At the GGA-PBEsol level, the band of the Sn-H stretch of SnH bonded to three Si (one mode per cell) at the reacting site before the step Cl* + H* → HCl(g) (at neighbouring atoms of two dimers in one row (Si-Cl and Sn-H)) on otherwise clean Si(001)-2×1 (2.4 nm² cell) shows a ⟨d⟩ of the stretching bonds of 1.724 angstrom.